pair of bare Ru(0001) and, as its reference, amorphous HfO₂ with 6.7 OH/nm², initial uptake of tetrakis(dimethylamido)hafnium after the inhibitor 1,2,4-triazole (100 Pa; a layer with a one-molecule gap in each cell wherever it stays), precursor gas at 10 Pa by transition-state theory on r²SCAN+rVV10 (no better than guessing on published processes) (remark: this method missed its lab check on sticking probabilities; first steps on ideal surfaces, not a film's selectivity; one patch of a glass that a learned potential made; the limits are for a further step that takes 1 s or no time; this approach missed its lab check on selectivity; uptake on Ru(0001) is rough) -> lower bound on log10 of the ratio of uptake rates, Ru(0001) to HfO₂, at 150 °C 0.0, upper bound on log10 of the uptake-rate ratio, Ru(0001) to HfO₂, at 150 °C 3.2